Computed values

Calculations on monoclinic RbCuTe3(001) [C2/c] (3.8-Å-thick slab) with HSE06 (remark: doubtful: it includes the strain energy of another functional's geometry) yield a surface energy γ of 0.14 J m⁻². With HSEsol, we obtain for monoclinic Nb4Au(100) [C2/m] (13.4-Å-thick slab) (remark: doubtful: it includes the strain energy of another functional's geometry) a surface energy γ of 3.66 J m⁻². With r²SCAN, we obtain for tetragonal BaY2O2(101) [I4/mmm] (7.7-Å-thick slab) a surface energy γ of 0.71 J m⁻². With r²SCAN, we obtain for cubic TaW(110) [Fd-3m] (6.8-Å-thick slab) a surface energy γ of 3.10 J m⁻².